CsBiO2 [C2/c] by r2SCAN meta-GGA => Vzz(Cs) -9.21 ×10²¹ V/m², EFG asymmetry (Cs) 0.94, Cs NQCC (absolute value) 0.763 MHz, highest Cs NQR frequency 0.148 MHz, Vzz(Bi) -64.9 ×10²¹ V/m², EFG asymmetry (Bi) 0.90
Sc2PdAl3 [P63/mmc] by r2SCAN meta-GGA => Vzz(Sc) -0.41 ×10²¹ V/m², EFG asymmetry (Sc) 0.00, Sc NQCC (absolute value) 2.20 MHz, highest Sc NQR frequency 0.472 MHz, Vzz(Pd) 1.91 ×10²¹ V/m², EFG asymmetry (Pd) 0.00